DFT results

[GW (G₀W₀@PBE)] rhombohedral Al₄Si₃GeO₁₄ [R-3m], same cell size and shape as Sc₄Si₃GeO₁₄: theoretical smallest direct gap = 4.727 eV, median energy of the optical transitions = 12.95 eV
[PBEsol] orthorhombic Fe₄PtPdNi₂ [Cmmm], at p = 10 GPa: magnetic moment = 1.58 μB per atom
[HSE06+D3] monoclinic C₁₆H₂₄Br₄CuN₂ [C2], same cell size and shape as C₁₆H₂₄Cl₄CuN₂: mean distance to the nearest neighbour = 1.227 Å, mean distance from the Br site to its 3 nearest neighbours = 2.445 Å
[r²SCAN+D3(BJ)] rhombohedral Rb₃TeO₃F₃ [R3] (remark: doubtful: it includes the strain energy of another functional's geometry): formation energy = -2.21 eV per atom
[SCAN] Zr2MoAu [P4/mmm]: density of states within about 0.2 eV of the Fermi level = 0.692 states/eV per atom, mean Fermi velocity = 4.399 10⁵ m/s
[LDA] tetragonal Fe₄STe₃ [P4mm], (001)-plane biaxial strain: +3%: magnetic moment = 0.57 μB per atom
[WC] orthorhombic Ca₂ZnTe₃ [Immm]: theoretical band gap = 0.64 eV
[LDA] α-Ta2C [P-3m1], +1.12% shear strain between [1-100] and [0001] (remark: doubtful): mean Fermi velocity = 3.993 10⁵ m/s